First-principles data

r²SCAN gives the (10-10) face of Ca<sub>3</sub>Mg<sub>3</sub>In<sub>2</sub> in P-62m (13.9 Å slab) a vacuum work function of 3.21 eV.
r2SCAN+rVV10 gives Co substituting for Ni (5-fold site) in SrNi2Ga2 in Cmme (1 in 12) a near-Fermi-level density of states (DOS, window half-width ≈ 0.4 eV) of 0.602 states/eV per atom.
DFT-LDA gives MoSi2-type Cr<sub>2</sub>Al a near-Fermi-level density of states (DOS, window half-width ≈ 0.4 eV) of 0.782 states/eV per atom.
r²SCAN predicts that a neutral Te vacancy (site 3 of 8) in Hg10SSeTe8 in P1 (40-atom cell) has an average outward displacement of the defect's nearest neighbors of -0.442 Å and a maximum host-atom displacement of 3.132 Å.
GGA-PBEsol gives a neutral Ca-on-Pd antisite (site 2 of 2) in Ca5Pd2Ge in Fmmm (32-atom cell) a near-Fermi-level density of states (DOS, window half-width ≈ 0.4 eV) of 0.604 states/eV per atom.
GGA-PBEsol predicts that a neutral Ge vacancy in GeSi<sub>7</sub> in P-4m2 (64-atom host supercell, Ge-rich regime) has a formation energy of 3.32 eV.
r²SCAN predicts that Sn-site Pb in TaNbSn<sub>4</sub> in I4/mcm (on 1 of 16 sublattice sites) has a substitution energy of 0.42 eV.
r²SCAN gives TaCrFe2Ir12 in Pmm2 (remark: not the ground state) a magnetic moment of 0.54 Bohr magnetons per atom.